Computed values

shorted capacitor of tetragonal (P4mm) BaTiO3 (001) on SrO-ended SrRuO3(001) and under SrO-ended SrVO3(001), 17 cation planes thick, ending in TiO2, cubic perovskite SrRuO3 and cubic perovskite SrVO3 strained to fit the film, abrupt single-domain model, polarized away from the top interface by r2SCAN+rVV10 (remark: not checked against measurements; sensitive to spin; a band edge is near the Fermi level in r2SCAN+rVV10, so carriers may spill into the film) -> electric flux density D at mid-thickness of the film 29.5 μC/cm2
tetragonal P4mm BaTiO3 (001) grown on a SrO-terminated SrRuO3(001) bottom electrode and capped with an Au(001) top electrode, in short circuit, N = 17 cation planes, TiO2 termination, cubic-perovskite SrRuO3 and fcc Au strained into registry with the film, abrupt monodomain model, P down obtained spontaneously from P up by r2SCAN+rVV10 (remark: not checked against measurements; sensitive to the k-mesh; a band edge is near the Fermi level in r2SCAN+rVV10, so carriers may spill into the film) -> electric flux density D at mid-thickness of the film 33.3 μC/cm2